Within PBEsol, the V_P[0] defect (3-fold site) in Ni12P7Sc2 (P-6, hexagonal) (42-atom host supercell, chemical potentials taken from the elemental phases) is found to have a formation energy E_f of 1.89 eV.
A neutral Te vacancy (site 2 of 7) in CdHg6Te7 (R3m) (42-atom cell, from the pure elements) was studied in HSE06 (remark: doubtful: it includes the strain energy of another functional's geometry), where its formation energy E_f equals 1.52 eV.
The V_Ga[0] defect (next to 3 As and 1 P) in AsGa3P2 (Pmn21, orthorhombic) (24-atom host supercell, chemical potentials taken from the elemental phases) was studied in SevenNet-l3i5 (machine-learned potential), where its formation energy E_f equals 2.50 eV.
Within r2SCAN, the V_O[0] defect (next to 1 Ni and 2 U) in NiO4U (Imma, orthorhombic) (24-atom host supercell, chemical potentials taken from the elemental phases) (remark: doubtful) is found to have a formation energy E_f of 4.17 eV.
The V_Cd[0] defect (next to 4 S) in ordered CdS0.4Se0.6 (I-4m2, tetragonal) (30-atom host supercell, chemical potentials taken from the elemental phases) was studied in PET-OMat-S (machine-learned potential), where its formation energy E_f equals 3.84 eV.
Within PBEsol, the V_Lu[0] defect in LuNbO6Sr2 (P21/c, monoclinic) (40-atom host supercell, chemical potentials taken from the elemental phases) is found to have a formation energy E_f of 13.28 eV.
The Al_In[0] defect in ordered In0.2Al0.8P (I-4m2, tetragonal) (50-atom host supercell, chemical potentials taken from the elemental phases) was studied in SCAN+rVV10 (remark: doubtful: it includes the strain energy of another functional's geometry), where its formation energy E_f equals -0.89 eV.
Within vdW-DF, the V_Rh[0] defect (site 2 of 3) in As3InRh4Sr2 (P-4m2, tetragonal) (30-atom host supercell, chemical potentials taken from the elemental phases) (remark: doubtful: it includes the strain energy of another functional's geometry) is found to have a formation energy E_f of 0.68 eV.
Within PET-OMat-S (machine-learned potential), a neutral Ni vacancy (next to 6 Ir and 6 Ni) in Ir4Ni5 (I4/mmm) (27-atom cell, Ni-rich) is found to have a formation energy E_f of 1.61 eV.
Within PET-OMat-S (machine-learned potential), the V_Si[0] defect in CeNi2Si2 (I4/mmm, tetragonal) (25-atom host supercell, chemical potentials taken from the elemental phases) is found to have a formation energy E_f of 2.83 eV.
The V_Ag[0] defect in wurtz-stannite AgCd2GaSe4 (Pmn21, orthorhombic) (32-atom host supercell, chemical potentials taken from the elemental phases) was studied in PBEsol, where its formation energy E_f equals 0.98 eV.
The V_Cd[0] defect (site 3 of 3) in ordered Cd0.75Zn0.25Se0.5Te0.5 (Pmm2, orthorhombic) (32-atom host supercell, chemical potentials taken from the elemental phases) was studied in PBEsol, where its formation energy E_f equals 2.46 eV.
A neutral H interstitial in MoSn2 (I4/mcm) (24-atom cell, Mo-rich) was studied in PBEsol, where its formation energy E_f equals 0.57 eV.
Within PBEsol, the V_O[0] defect in CsO6Te2 (Fd-3m, cubic) (36-atom host supercell, chemical potentials taken from the elemental phases) is found to have a formation energy E_f of 1.21 eV.
Within r²SCAN+D4, the V_Ba[0] defect in Al4AuBa2In3 (P-4m2, tetragonal) (30-atom host supercell, chemical potentials taken from the elemental phases) is found to have a formation energy E_f of 3.55 eV.
The V_Ge[0] defect (site 1 of 2) in C3GeSi (Cm, monoclinic) (50-atom host supercell, chemical potentials taken from the elemental phases) was studied in PET-OMAD-S (machine-learned potential), where its formation energy E_f equals -0.79 eV.